Simulation summary

cubic Mn₃B₇O₁₃I boracite by r2SCAN+U → net magnetization 0.00 μB/atom
Fe3Pd2Pt2 (space group C2/m) by r2SCAN meta-GGA → net magnetization 1.53 μB/atom
cubic Laves phase YbRh₂ by r2SCAN meta-GGA → net magnetization 0.00 μB/atom
KFePt₃O₈ (space group #8) by r2SCAN meta-GGA → net magnetization 0.00 μB/atom
Mn₄Co₄GeSi₃ (space group #6) by r2SCAN meta-GGA → net magnetization 1.33 μB/atom
La₁₁Ag₄Al₉ (space group #65) by r2SCAN meta-GGA → net magnetization 0.00 μB/atom
Ta₃MoMn₈ (space group #156) by r2SCAN meta-GGA → net magnetization 0.00 μB/atom
EuAg3P2S8 (space group C2/c) by r2SCAN meta-GGA → net magnetization 0.43 μB/atom
EuGa (space group C2/m) by r2SCAN meta-GGA → net magnetization 0.00 μB/atom
MoCoZn (space group #107) by r2SCAN meta-GGA → net magnetization 0.00 μB/atom
K3Mn2USe6 (space group C2/m) by r2SCAN+rVV10 → net magnetization 0.92 μB/atom
LiVCl₃ (space group #12) by r2SCAN+U → net magnetization 0.00 μB/atom
SrMnOS (space group Cmc21) by r2SCAN meta-GGA → net magnetization 0.00 μB/atom
Ca₅Co₂Sc₂O₁₂ (space group #5) by r2SCAN+U → net magnetization 0.00 μB/atom
FeS (space group Cmme) by r2SCAN+rVV10 → net magnetization 0.00 μB/atom
CuMo₃O₁₀·H₂O (space group #62) by r2SCAN+U → net magnetization 0.00 μB/atom
RbCuMn₂Cl₈ (space group #147) by r2SCAN+U+rVV10 → net magnetization 0.67 μB/atom
Cu3PdBr8 (space group C2/m) by r2SCAN+U+rVV10 → net magnetization 0.00 μB/atom
Co₃RhGa₄ (space group #47) by r2SCAN meta-GGA → net magnetization 0.00 μB/atom
AgZn₂MnSe₄ (space group #121) by r2SCAN meta-GGA → net magnetization 0.50 μB/atom
Zr₆IrZn₃ (space group #11) by r2SCAN meta-GGA → net magnetization 0.00 μB/atom
Fr₂CrAs₂ (space group #72) by r2SCAN+rVV10 → net magnetization 0.40 μB/atom
Ti₁₂CoAl₃ (space group #123) by r2SCAN meta-GGA → net magnetization 0.00 μB/atom
La₆YIn (space group #123) by r2SCAN meta-GGA → net magnetization 0.00 μB/atom